| Formula | Space group | System | Method | Ir Mössbauer isomer shift with respect to iridium metal [mm/s] |
|---|---|---|---|---|
| Ge1 Ir2 Mg1 | No. 123 | Mössbauer hyperfine parameters of 193Ir | r2SCAN meta-GGA | -0.84 |
| Ca2 Ir1 N1 Pt1 | No. 123 | Mössbauer hyperfine parameters of 193Ir | r2SCAN meta-GGA | 1.62 |
| Ir1 Ru1 Te4 | No. 10 | Mössbauer hyperfine parameters of 193Ir | r2SCAN meta-GGA | -0.92 |
| In4 Ir1 Rh1 Sr2 | No. 38 | Mössbauer hyperfine parameters of 193Ir | r2SCAN meta-GGA | 0.21 |
| Ir1 La1 Sn2 | No. 71 | Mössbauer hyperfine parameters of 193Ir | r2SCAN meta-GGA | -0.34 |
| VNiRuIr | Pmmm | 193Ir Mössbauer spectrum | r2SCAN meta-GGA | 1.38 |
| Ir1 La1 O6 Sr2 | No. 14 | Mössbauer hyperfine parameters of 193Ir | r2SCAN meta-GGA | -0.07 |
| Co2Rh5Ir2 | C2/m | 193Ir Mössbauer spectrum | r2SCAN meta-GGA | 0.82 |